At the transition-state theory on PBEsol with r2SCAN+rVV10's prefactor level, a single Ru atom adsorbed on monolayer 1T-HfS2 (remark: the same calculation in r2SCAN+rVV10 missed its lab check on barriers; assumes that the spin changes freely along the path) shows a rate constant k_hop(25 °C) per path, easiest direction of 1.6e-06 s⁻¹, a rate constant k_hop(100 °C) per path, easiest direction of 0.0082 s⁻¹, a rate constant k_hop(250 °C) per path, easiest direction of 140 s⁻¹ and a rate constant k_hop(400 °C) per path, easiest direction of 30000 s⁻¹.

At the transition-state theory on rev-vdW-DF2//r2SCAN+rVV10 level, the reaction MoCl5 → MoCl4* + Cl* at a full inhibitor layer of acetic acid (bound by AcOH → C2H3O2* + ½ H2; 7.2 per nm²) on bare Pt(111) slab (in-plane cell area 1.67 nm², pressure of the gas 10 Pa) (remark: not checked against measurements; a surface atom is drawn up, over an unknown barrier; an inhibitor lifts off the surface, over an unknown barrier; an unconfirmed saddle; each molecule is taken to wait as the bound ion; includes a rearrangement of the surface; the adsorbed precursor is ionized, so this holds only at about one per cell; the inhibitors move aside, over an unknown barrier; with estimated vibrations) shows an Arrhenius E_a of the reaction from the adsorbed state at 400 °C of 2.28 eV, a log10 of the rate constant from the adsorbed state in s⁻¹ at 400 °C of -5.2 and a log10 of the site-normalized forward reaction rate in s⁻¹ at 400 °C, treating the reaction as irreversible of -10.2.

At the HSE06 hybrid DFT level, Ag on Zr's site in ZrO2 (space group Pca21) shows a shortest Ag–O bond length, q = -2 of 2.09 Å, a magnitude of the Ag displacement from its lattice site for defect charge -2 of 0.20 Å, a shortest Ag–O bond length, q = -3 of 2.21 Å and a magnitude of the Ag displacement from its lattice site for defect charge -3 of 0.11 Å.

At the r2SCAN meta-GGA level, V_O–2H complex near the interface of a-SiO2 on a-InGaZnO4 (6.4 Å deep in a-InGaZnO4, measured from interface 1) (remark: one site in one model; one charge is only metastable; the glass itself may hold the carrier; the passivant doesn't stay bonded at the defect; includes a wider rearrangement of the stack; an unsure charge correction; its depth differs with its charge; the same calculation in HSE06 missed its lab check) shows an E(+4/+2) − E_V, with E_V of amorphous InGaZnO4 of 1.85 eV.

At the scalar-relativistic PBE0 level, a neutral Co atom interacting with a neutral Lu atom in vacuum (lowest-lying state found, measured from the free-atom dissociation limit) (remark: not checked against measurements) shows a two-body interaction energy at 0.3 Å separation of 10467.6 eV, a two-body interaction energy at 0.35 Å separation of 6927.6 eV, a two-body interaction energy at 0.4 Å separation of 4664.6 eV, a two-body interaction energy at 0.45 Å separation of 3227.0 eV, a two-body interaction energy at 0.5 Å separation of 2296.4 eV and a two-body interaction energy at 0.6 Å separation of 1227.5 eV.

At the HSE06 hybrid DFT level, Nb substituting for Mg (Nb_{Mg}) in MgO (space group Fm-3m) (energetically preferred configuration in each charge state) (remark: the supercell may bias an open shell's anisotropy; not checked against measurements) shows a lowest principal value of the elastic dipole tensor for q = +2, E_F = E_VBM (positive = expansive) of 7.1 eV, a middle of the three eigenvalues of the elastic dipole P, charge state q = +2, Fermi level pinned at the VBM, P > 0 for expansion of 9.0 eV and a maximum principal elastic dipole, charge +2, E_F − E_VBM = 0 (positive for expansion) of 9.0 eV.

At the HSE06 on r2SCAN geometries level, an O atom (bonded to 1 In and 2 Ga; 2.79 Å from the defect) at an O vacancy holding one H (charge +1; as H on metal; the missing O was bonded to 2 In and 1 Ga; nearest metals Ga at 1.9 Å, In at 2.1 Å, In at 2.5 Å, Ga at 3.5 Å and In at 3.5 Å) in a-InGaZnO4 (cooling rate 270 K/ps) (remark: such values missed their lab check; a learned potential made the glass) shows a ¹⁷O quadrupolar coupling constant C_Q of 6.48 MHz.

According to harmonic transition-state theory on RPBE//rev-vdW-DF2, SiH2Cl(ads) → SiHCl(ads) + H(ads) on CoSi(100) with mixed Co/Si termination has a decadic logarithm of the forward rate coefficient in s⁻¹ at 200 °C of 11.2, a decadic logarithm of the forward rate coefficient in s⁻¹ at 300 °C of 11.6 and a decadic logarithm of the forward rate coefficient in s⁻¹ at 400 °C of 12.0.

At the CCSD(T)//PBE0-D3(BJ) level, the gas-phase reaction HfH4 + H2S → HfH3(SH) + H2 (remark: not checked against measurements) shows a 298 K reaction enthalpy of -146.8 kJ/mol.

According to CCSD(T)//ωB97X-D3(BJ), gaseous CF3COOH (name: trifluoroacetic acid) has a vertical ionization energy of 12.07 eV and an adiabatic ionization energy of 11.61 eV.

At the r2SCAN + T-matrix and Boltzmann transport level, Ge on C's site in 3C-SiC (space group F-43m) (charge +2, 2 unpaired electrons, no free-carrier scattering, 1e20 defects/cm³) (remark: this method missed its lab check on dopants that give free carriers; the defect's scattering is probably a little low; leaves out scattering by the defect's spin or reorientation; may not be converged in the phonon mesh; rough, as its electronic state depends on the k-points) shows a κ_L (300 K, defect IFC perturbation only) of 252 W m-1 K-1.

According to r2SCAN+rVV10, wurtzite Ga0.75Sc0.25N alloyed with Lu at 8.33% of the cation sites (zero external stress, single Ga32Sc12Lu4N48 SQS cell, concerted ferroelectric switching via layered hexagonal geometry) has a V‡ per cation site of 23.82 Å³, a c/a (TS) of 1.323 and a calculated band gap (at the transition state) of 1.9 eV.

According to PBE0-D3(BJ)/SMD//B3LYP-D4 with no outer waters, the aqueous conversion of [TaO(C4H5O4)(OH)2(H2O)2] (distorted octahedral, singlet, ligand bound by 1 carboxyl O, protonated at carboxyl O) to [Ta(C4H5O4)(OH)4] (octahedral, singlet, ligand bound by 2 carboxyl O, protonated at carboxyl O) (balanced by liquid water; ligand, in any protonation state: succinate) (remark: not checked against measurements) has a standard ΔG at 25 °C of 6.1 kJ/mol.

At the PBEsol ΔSCF on r2SCAN+rVV10 geometries level, a surface Ni atom (bonded to 6 Si, and to Ru of the adsorbate; 1.5 Å below the adsorbate-free surface's top heavy atom) beside reacted RuO4 (split into O3Ru (on Ni and Si) and O (on Si)) on bare Pnma-NiSi(010) (shortest cell edge along b) (coverage 0.89 × 10¹⁴ cm⁻²) (remark: its lab check passed, but had no case like this; the thin slab distorts; the surface is metastable, as it has a lower form; its calibration, in a metal, may not carry over; other products may be lower) shows a Ni 2p3/2 binding energy (referenced to the Fermi level, calibrated to one measured line) of 853.42 eV.

At the rev-vdW-DF2 level, CH adsorbed on Mo(110) precovered with 6.2 O per nm² (1.12 nm² cell) shows an adsorbate net charge from Bader charge analysis of -0.92 e, a ΔΦ (after minus before adsorption) of 0.02 eV and a highest adsorbate normal-mode frequency (harmonic approximation) of 2957 1/cm.

According to RPBE-D3//r2SCAN+rVV10, SiCl2 on beta-Si3N4 (0001) having 6.0 NH2/nm² plus 6.0 NH/nm² (coverage 0.67 per nm², reacted: SiNH2Cl2 (with NH2 from the surface, on Si)) (remark: not checked against measurements; other products may be lower) has a reaction energy for chemisorption from the gas, with reaction at the surface (negative = exothermic) of -1.73 eV.

According to rev-vdW-DF2, H(ads) on tetragonal MoSi2(112) with Si termination and 14.5 O(ads) per nm² already present (periodic surface cell of 1.24 square nanometres) (remark: the surface itself rearranges; the layer has a lower arrangement that the search missed; may include a further rebuilding of the surface) has an adsorbate net charge from Bader charge analysis of -0.65 e, a ΔΦ (after minus before adsorption) of -0.12 eV and a highest adsorbate normal-mode frequency (harmonic approximation) of 1835 1/cm.

At the r2SCAN+rVV10 level, polar Pca2₁ Hf0.5Zr0.5O2 containing Gd on 18.8% of cation sites together with compensating O-site vacancies on 4.69% of O sites (0 GPa, Hf13Zr13Gd6O61 quasirandom supercell, single configuration, single domain, 1-axis on the long axis, 3-axis on the polarization vector as defined from cubic fluorite) (remark: not checked against measurements; the polar phase is strongly distorted; a more distorted form of the stress-free polar phase is lower) shows an elastic constant C44 of 58 GPa, an elastic constant C55 of 66 GPa and an elastic constant C66 of 79 GPa.

According to r2SCAN-D4//ωB97X-D3(BJ), the abstraction Si(CH3)4(g) + OH(g) → Si(CH2)(CH3)3(g) + H2O(g) has a ΔH_r(T = 298 K) of -72.6 kJ/mol.

According to RPBE//rev-vdW-DF2, adsorbed CH2CHOH on W(110) (remark: the same calculation in rev-vdW-DF2 missed its lab check) has an adsorption energy E_ads (negative = bound) of -0.96 eV and a formation energy w.r.t. CH4(g) + H2O(g) + H2(g) of 2.20 eV.

According to ωB97M-V//ωB97X-D3(BJ), the gas-phase reaction Mo(CO)5 + Si(NH2)4 → MoH(NHSi(NH2)3)(CO)5 (second reactant: a molecular model of an amino group; surface modeled: silicon nitride) has an Eckart tunnelling factor κ at 100 °C for the highest TS of 2, an Eckart tunnelling factor κ at 200 °C for the highest TS of 1.5, an Eckart tunnelling factor κ at 300 °C for the highest TS of 1.3 and an Eckart tunnelling factor κ at 400 °C for the highest TS of 1.2.

According to r2SCAN+rVV10, an antiparallel-stacked SnS2 bilayer (interlayer sliding, AbC AcB → AbC BaC) (biaxial strain of -2%, stacking sequence read from the bottom up, capital letters denote anions) (remark: this method missed its lab check) has a shear DW width (FK model) of 4.23 nm.

At the PBE0-D3(BJ)//ωB97X-D3(BJ) level, the reaction BFI2(g) → BFI(g) + I(g) (remark: not checked against measurements) shows a bond dissociation energy at 0 K of 3.39 eV.

According to LAK on r2SCAN geometries, an H atom (neighbours Ga at 1.58 Å (which has 4 O), Zn at 2.09 Å (4 O); nearest O at 2.66 and 2.70 Å) at an O vacancy holding one H (charge 0; as H on metal; the missing O was bonded to 1 Ga and 3 Zn; nearest metals Zn at 1.4 Å, Ga at 1.8 Å, Ga at 3.2 Å, Zn at 3.4 Å and Ga at 3.6 Å) in amorphous 1:3:2 indium-gallium-zinc oxide (remark: not checked against measurements; a learned potential made the glass; this form is never the stable one in HSE06) has an A_iso(¹H) of 1.2 MHz, a principal hyperfine parameter A_ii of ¹H (smallest in magnitude) of 0.3 MHz, a principal ¹H hyperfine coupling constant of intermediate magnitude of 0.4 MHz and a ¹H A-tensor principal value (largest by absolute value) of 2.8 MHz.